DFT results

[r2SCAN] monoclinic BaW6Br3Cl11 (P2_1, #4): magnetization M = 0.00 μ_B/atom
[r2SCAN] Zr4Pd5Sb5 (I-4): magnetization M = 0.00 μ_B/atom